Calculated properties

crystal & symmetry & case & method & remark & result \\
\hline
ZnO (hexagonal, P63mc) with 6.25% Sr occupancy on the Zn site (2.6×10²¹ cm⁻³) & - & periodic dopants in the neutral charge state, lattice vectors of the r2SCAN-relaxed undoped host, spin-orbit effects omitted & r²SCAN & not checked against measurements & theoretical band gap Eg of the undoped host 1.232 eV; theoretical lowest unoccupied minus highest occupied band energy in the doped supercell over the k-point set 1.342 eV \\
β-Si3N4 & P63/m & Ge on N's site, charge 0, spin 1/2, on the N site with 3 Si at a mean 1.73 Å, about C3h symmetry, nucleus: Si with 4 N at 1.74 to 1.76 Å, 3.37 Å from the atom with the most spin, mean of 6 alike & DD-PBE0 on HSE06 geometries & this charge is never the stable one & site spin magnetisation (Voronoi-cell integration) 0.002 electrons \\
gas-phase reaction Ru(EtCp)2 + C6H5OH → Ru(OC6H5)(EtCp) + EtCpH & - & second reactant: a molecular model of a phenolic hydroxyl; surface modeled: an oxidised carbon mask, or a resist; EtCpH: 1-ethylcyclopentadiene & transition-state theory with Eckart tunneling on ωB97M-V//ωB97X-D3(BJ) & not checked against measurements & log10 k at 100 °C (high-pressure limit, k in cm³ molecule⁻¹ s⁻¹) -41.6; log10 k at 200 °C (high-pressure limit, k in cm³ molecule⁻¹ s⁻¹) -36.1; log10 k at 300 °C (high-pressure limit, k in cm³ molecule⁻¹ s⁻¹) -32.5; log10 k at 400 °C (high-pressure limit, k in cm³ molecule⁻¹ s⁻¹) -30.0 \\
a shorted capacitor of wurtzite Al0.67Sc0.33N (0001) between Ti-ended TiN(111) electrodes & - & 8 cation planes thick, ordered alloy with zigzag chains of the rarer cation, rock-salt TiN strained to fit the film, abrupt single-domain model, with 1 N added for each outermost cation at its top interface, polarized away from the top interface & HSE06 band edges on the r²SCAN+rVV10 line-up & this method missed its lab check; the electrode is strained by up to 5.6%; an electrode reconstructed & conduction-band offset from the electrode Fermi level (P away from the interface) 2.42 eV; Schottky barrier for electrons ΦBn (P toward the contact) 1.98 eV; hole barrier height for polarization directed away from the interface 1.73 eV; p-type Schottky barrier with polarisation pointing towards the interface 2.17 eV \\
polar o-HfO2 co-doped on the cation sublattice with Sc (12.5%) and Ta (12.5%) & - & fully relaxed Hf24Sc4Ta4O64 supercell, one special quasi-random structure & r²SCAN+rVV10 & - & density ρ 9.854 g/cm³; effective infrared-active mode frequency 311 cm^-1 \\
amorphous InGaZnO4 (cooled at 3 K/ps) & - & O atom (neighbours Ga at 1.82 Å (which has 4 O), Zn at 2.04 Å (4 O), In at 2.14 Å (6 O), Zn at 2.24 Å (4 O)), defect-free, quenched sample 3, 1 eV broadening, energy scale calibrated to ZnO's measured peak & r²SCAN with a full core hole & such values missed their lab check; a learned potential made the glass & O K-edge onset energy (σ = 0.25 Mb) 532.48 eV; O K-edge absorption centroid position in the 528–548 eV window 538.58 eV; O K-edge XANES peak energy (peak 1 of 2) 534.5 eV; O K-edge XAS peak position (peak 2 of 2) 543.6 eV \\
wurtzite-structured Al0.67Sc0.33N(0001) thin film with boron-terminated TiB2(0001) top and bottom electrodes shorted together & - & t = 8 cation layers, ordered zigzag chains of minority cations, TiB2 (AlB2 type) strained to film, monodomain, abrupt interfaces & r²SCAN+rVV10 & not checked against measurements; the electrode is strained by up to 6.8%; an electrode reconstructed & bulk-normalized out-of-plane polarization at the film's midplane 108 % \\
H-covered AlN(0001)-2×2 with N adatoms & - & reaction H* + H* → H2(g) (recombinative desorption) at an adatom and the nearest rest atom (N-H and Al-H), computational cell spanning 1.00 nm^2 & transition-state theory on r²SCAN+rVV10 & this method missed its lab check on barriers & decimal log of the per-second rate constant for surmounting the reaction barrier at 1100 °C 2.8; decimal log of the per-second rate constant for surmounting the reaction barrier at 1350 °C 4.5; decimal log of the per-second rate constant for surmounting the reaction barrier at 1600 °C 5.7 \\
dangling bond on an O atom bonded to three Hf, near the interface between amorphous HfO2 and 1L WS2 & - & distance from interface 2 into the amorphous HfO2: 1.5 Å & HISS & one site in one model; one charge is only metastable; the same calculation in HSE06 missed its lab check & E(0/-1) − Ev, 1L-WS2 -0.05 eV \\
β-SiC & - & aluminum incorporated on the carbon sublattice (AlC), q = +1, 2 unpaired spins & r²SCAN + T-matrix & not checked against measurements; the defect's scattering is probably a little low; a weak resonance can come from the cell's size; leaves out scattering by the defect's spin or reorientation; rough, as its electronic state depends on the k-points & resonant frequency of phonon–defect scattering 4.9 THz \\
α-cristobalite SiO2(101) with 4.9 ≡Si-OH per nm² (one OH per surface Si bearing it) & - & etch step (*NH)(*O)2SiF + HF(g) → (*O)2SiF2···*NH2 (HF adding across the Si-N back bond; NH in place of one of the site's O neighbours), in-plane supercell area: 1.63 nm2 & r²SCAN+rVV10 & - & Bader charge of the reacting Si at the TS 3.34 e; Bader charge of the reacting N at the TS -1.87 e; Bader charge of the reacting F at the TS -0.79 e; Bader charge of the reacting H at the TS 0.60 e \\
the gas-phase reaction BiH3 → BiH2 + H & - & - & a collision-limit estimate on r²SCAN-D4//PBE0-D3(BJ) & not checked against measurements & maximum possible log10 k∞ at 200 °C, k∞ in s⁻¹ -9.8; maximum possible log10 k∞ at 300 °C, k∞ in s⁻¹ -5.2; maximum possible log10 k∞ at 400 °C, k∞ in s⁻¹ -1.9 \\
amorphous HfO2 with 6.7 F per nm² & - & C atom (bonded to 3 H and N; one of 2 alike) of intact adsorbed SiMe3(NMe2), coverage 0.84 per nm² & PBEsol ΔSCF on r²SCAN+rVV10 geometries & its lab check passed, but had no case like this; one small patch, and a learned potential made the glass; the surface is metastable, as it has a lower form & EB(C 1s) (adsorbate-free surface E_vac = 0, calibrated to one experimental line) 291.30 eV \\
surface decomposition of CH2CC* to CHCC* + H* on the Si termination of NiSi2(111) & - & - & r²SCAN+rVV10//rev-vdW-DF2 & the same calculation in rev-vdW-DF2 missed its lab check & forward activation barrier from the adsorbed reactant 1.71 eV \\
clean (100) surface of TiN & - & Si atom (in Cl2HSi; bonded to H and 2 Cl, and to Ti of the surface) of reacted SiHCl3 (split into Cl2HSi (on Ti) and Cl (on Ti)), adsorbed at a surface density of 0.86 × 10¹⁴ per cm² & r²SCAN ΔSCF on r²SCAN+rVV10 geometries & its lab check passed, but had no case like this; other products may be lower & Si 2p3/2 BE (vs. EF, one-point calibration to experiment) 101.20 eV \\
bare Ru(0001) versus amorphous SiO2 with 4.1 OH per nm² & - & initial uptake of (1-ethyl-1,4-cyclohexadiene)(ethylbenzene)ruthenium after the inhibitor acetylacetone (enol) (100 Pa; a full layer wherever it stays), precursor at 10 Pa & transition-state theory on optB88-vdW//r²SCAN+rVV10 (no better than guessing on published processes) & r2SCAN+rVV10 missed its lab check on sticking probabilities; first steps on ideal surfaces, not a film's selectivity; one patch of a glass that a learned potential made; the limits are for a further step that takes 1 s or no time; the reference surface relaxed to a lower form; the slab has a lower form; this approach missed its lab check on selectivity; uptake on Ru(0001) is rough; uptake on SiO2 is rough & lower bound on the orders of magnitude by which uptake is faster on Ru(0001) than on SiO2 at 250 °C -17.5; lower bound on the orders of magnitude by which uptake is faster on Ru(0001) than on SiO2 at 350 °C -15.3; upper end of the range of log10(rate on Ru(0001) / rate on SiO2) for uptake at 250 °C -12.9; upper end of the range of log10(rate on Ru(0001) / rate on SiO2) for uptake at 350 °C -9.4 \\